{"formula": "orthorhombic (Pca2_1) Hf0.5Zr0.5O2(001) ferroelectric capacitor with W(110) electrodes at zero bias", "case": "N = 8 cation planes, ordered solid solution, bcc W coherently strained to the film, abrupt single-domain slab, polarization measured from cubic Fm-3m fluorite, P along bottom→top, one H atom inserted between cation planes 4 and 5 from the bottom, one H per 79 Å² in-plane, neutral cell, planes indexed from the interface the polarization points away from", "xc": "r²SCAN+rVV10", "remark": "not checked against measurements", "mean cation Bader charge in cation plane 7 [e]": 2.66, "mean cation Bader charge in cation plane 8 [e]": 2.26}